DFT results

Within r2SCAN meta-GGA, the YB$_{12}$ (2 1 1) surface (space group Fm$\bar{3}$m) is found to have a surface formation energy of 2.94 J/m².
Within r2SCAN meta-GGA, the KSr$_{4}$(BO$_{3}$)$_{3}$ (1 1 1) surface (space group Ama2) (remark: may be polar) is found to have a surface formation energy of 0.99 J/m².
The (101) surface of Al2SiTe (space group I-42d) was studied in r2SCAN meta-GGA (remark: may be polar), where its surface formation energy equals 0.82 J/m².
the Pd$_{5}$B$_{2}$ (3 1 0) surface (space group C2/c) was studied in RPBE, where its surface formation energy equals 1.20 J/m².
Within r2SCAN meta-GGA, the NiBeP (3 3 1) surface (space group F$\bar{4}$3m) (non-spin-polarized) is found to have a surface formation energy of 1.49 J/m².
Within DFT (PBEsol), the Ni$_{7}$PdSi$_{8}$ (1 $\bar{1}$ 1) surface (space group P$\bar{1}$) (non-spin-polarized) is found to have a surface formation energy of 1.84 J/m².
the GaZr$_{6}$N$_{3}$ (2 0 $\bar{1}$) surface (space group P2$_{1}$/m) was studied in r2SCAN meta-GGA, where its surface formation energy equals 1.50 J/m².
the V$_{6}$PdGa (2 0 1) surface (space group Pm$\bar{3}$) was studied in r2SCAN meta-GGA, where its surface formation energy equals 2.48 J/m².
Within r2SCAN meta-GGA, the (301) surface of LiBaN (space group Pnma) (remark: may be polar) is found to have a surface formation energy of 0.53 J/m².
the Zn$_{2}$Mn$_{2}$Nb$_{2}$O$_{9}$ (10$\bar{1}$0) surface (space group P$\bar{3}$c1) was studied in r2SCAN meta-GGA, where its surface formation energy equals 0.94 J/m².
Within r2SCAN meta-GGA, the (101) surface of Ag2MgSiSe4 (space group Pc) is found to have a surface formation energy of 0.36 J/m².
Within r2SCAN+rVV10, the InGa$_{7}$N$_{8}$ (0 1 0) surface (space group Cm) is found to have a surface formation energy of 2.53 J/m².
Within r2SCAN meta-GGA, the Ag$_{2}$ZnIn$_{2}$S$_{5}$ (1 0 0) surface (space group C2) is found to have a surface formation energy of 0.53 J/m².
The (510) surface of Ca3Bi2O7 (space group Cmc21) was studied in r2SCAN+rVV10 (remark: perhaps lowered by a distortion), where its surface formation energy equals 0.88 J/m².
the Ti$_{5}$O$_{8}$ (0 1 1) surface (space group P1) was studied in r2SCAN meta-GGA, where its surface formation energy equals 1.23 J/m².
The (111) surface of FeNi7 (space group Fm-3m) was studied in r2SCAN meta-GGA, where its surface formation energy equals 2.17 J/m².
Within r2SCAN+rVV10, the PbSi$_{4}$Te$_{4}$Se (10$\bar{1}$7) surface (space group R3m) is found to have a surface formation energy of 0.41 J/m².
The (10-12) surface of C36 ZrFe2 (space group P63/mmc) was studied in r2SCAN meta-GGA, where its surface formation energy equals 2.47 J/m².
the Ho$_{3}$Co$_{4}$Ga$_{4}$ (1 1 0) surface (space group Immm) was studied in r2SCAN meta-GGA, where its surface formation energy equals 1.21 J/m².
Within r2SCAN+rVV10, the Ni$_{2}$HfSb (20$\bar{2}$3) surface (space group P6$_{3}$/mmc) (non-spin-polarized) is found to have a surface formation energy of 2.04 J/m².
the GeTe$_{2}$ (11$\bar{2}$1) surface (space group P$\bar{3}$m1) was studied in r2SCAN+rVV10, where its surface formation energy equals 0.39 J/m².
The (110) surface of Ag2ZnGeTe4 (space group I-4) was studied in r2SCAN meta-GGA, where its surface formation energy equals 0.42 J/m².
the Y$_{8}$Si$_{11}$ (0 1 1) surface (space group Imm2) was studied in r2SCAN meta-GGA, where its surface formation energy equals 1.14 J/m².
Within r2SCAN meta-GGA, the (10-10) surface of Zr4GaN2 (space group P63/mmc) is found to have a surface formation energy of 1.71 J/m².